DFT results

- trigonal Cs₄Ag₆S₅ (space group P31m, no. 157): r²SCAN+rVV10 electrons per atom (filled shells, Cs 5p) 6.0, band centre from the valence band top (filled shells, Cs 5p) -8.01 eV, electrons per atom (filled shells, Ag 4d) 9.8, band centre from the valence band top (filled shells, Ag 4d) -3.52 eV, electrons per atom (filled shells, S 3p) 5.0, band centre from the valence band top (filled shells, S 3p) -1.79 eV
- La4Ge3Si (space group Pmm2): r²SCAN electrons per atom (filled shells, Ge 4p) 2.7, band centre from the Fermi level (filled shells, Ge 4p) -2.52 eV, electrons per atom (filled shells, Si 3p) 2.7, band centre from the Fermi level (filled shells, Si 3p) -2.51 eV
- V4Rh3Ir (space group Pmc21): r²SCAN electrons per atom (filled shells, V 3d) 3.8, band centre from the Fermi level (filled shells, V 3d) -2.15 eV, electrons per atom (filled shells, Rh 4d) 8.2, band centre from the Fermi level (filled shells, Rh 4d) -3.42 eV, electrons per atom (filled shells, Ir 5d) 7.9, band centre from the Fermi level (filled shells, Ir 5d) -3.76 eV
- monoclinic Ta₆C₅ (space group C2/m, no. 12): r²SCAN electrons per atom (filled shells, Ta 5d) 3.8, electrons per atom (filled shells, C 2p) 3.3, band centre from the Fermi level (filled shells, C 2p) -5.29 eV
- orthorhombic Ti₅WRu₆ (space group Immm, no. 71): r²SCAN electrons per atom (filled shells, Ti 3d) 2.7, band centre from the Fermi level (filled shells, Ti 3d) -3.10 eV, electrons per atom (filled shells, W 5d) 4.8, band centre from the Fermi level (filled shells, W 5d) -3.93 eV, electrons per atom (filled shells, Ru 4d) 7.3, band centre from the Fermi level (filled shells, Ru 4d) -3.53 eV
- tetragonal Ca₂PtSi₂ (space group P4/mbm, no. 127): r²SCAN electrons per atom (filled shells, Pt 5d) 9.1, band centre from the Fermi level (filled shells, Pt 5d) -3.88 eV, electrons per atom (filled shells, Si 3p) 3.5, band centre from the Fermi level (filled shells, Si 3p) -2.96 eV
- triclinic Co₂P₃O₁₀ (space group P-1, no. 2): r²SCAN+U electrons per atom (filled shells, Co 3d) 7.0, band centre from the valence band top (filled shells, Co 3d) -3.91 eV, electrons per atom (filled shells, P 3p) 1.1, band centre from the valence band top (filled shells, P 3p) -6.52 eV, electrons per atom (filled shells, O 2p) 5.0, band centre from the valence band top (filled shells, O 2p) -4.07 eV
- tetragonal Zr₄GaSb (space group P4/mcc, no. 124): r²SCAN electrons per atom (filled shells, Sb 5s) 1.5, band centre from the Fermi level (filled shells, Sb 5s) -10.50 eV, electrons per atom (filled shells, Sb 5p) 3.5, band centre from the Fermi level (filled shells, Sb 5p) -3.97 eV
- triclinic C₁₃H₁₅Cl₄N₃O₂Sn (space group P-1, no. 2): r²SCAN+rVV10 electrons per atom (filled shells, Sn 5p) 1.1, band centre from the valence band top (filled shells, Sn 5p) -4.20 eV, electrons per atom (filled shells, C 2p) 2.7, band centre from the valence band top (filled shells, C 2p) -5.39 eV, electrons per atom (filled shells, O 2p) 4.7, band centre from the valence band top (filled shells, O 2p) -3.80 eV
- C20H13N3S (space group P-1): r²SCAN+rVV10 electrons per atom (filled shells, S 3p) 3.8, band centre from the valence band top (filled shells, S 3p) -3.85 eV
- rhombohedral La₉In₅S₂₁ (space group R3, no. 146): r²SCAN electrons per atom (filled shells, S 3p) 4.7, band centre from the valence band top (filled shells, S 3p) -1.80 eV
- monoclinic GdBiO₄ (space group C2/c, no. 15): r²SCAN electrons per atom (filled shells, Bi 6p) 1.1, band centre from the valence band top (filled shells, Bi 6p) -3.84 eV, electrons per atom (filled shells, O 2p) 4.9, band centre from the valence band top (filled shells, O 2p) -1.89 eV
- La2BiO5 (space group C2): r²SCAN electrons per atom (filled shells, Bi 6p) 1.3, band centre from the valence band top (filled shells, Bi 6p) -3.32 eV, electrons per atom (filled shells, O 2p) 4.8, band centre from the valence band top (filled shells, O 2p) -1.63 eV
- tetragonal Ti₅NbSn₂ (space group P-4m2, no. 115): r²SCAN electrons per atom (filled shells, Ti 3d) 2.9, band centre from the Fermi level (filled shells, Ti 3d) -1.33 eV, electrons per atom (filled shells, Nb 4d) 4.6, band centre from the Fermi level (filled shells, Nb 4d) -1.60 eV, electrons per atom (filled shells, Sn 5s) 1.3, band centre from the Fermi level (filled shells, Sn 5s) -8.31 eV
- triclinic K₄U₅O₁₅(TeO₃)₂ (space group P-1, no. 2): r²SCAN electrons per atom (filled shells, Te 5s) 1.3, band centre from the valence band top (filled shells, Te 5s) -8.48 eV, electrons per atom (filled shells, Te 5p) 1.9, band centre from the valence band top (filled shells, Te 5p) -4.47 eV, electrons per atom (filled shells, O 2p) 4.6, band centre from the valence band top (filled shells, O 2p) -2.50 eV
- tetragonal Zn₂OS (space group I-42d, no. 122): r²SCAN electrons per atom (filled shells, Zn 3d) 10, band centre from the valence band top (filled shells, Zn 3d) -5.63 eV, electrons per atom (filled shells, O 2p) 5.4, band centre from the valence band top (filled shells, O 2p) -3.47 eV, electrons per atom (filled shells, S 3p) 5.2, band centre from the valence band top (filled shells, S 3p) -2.41 eV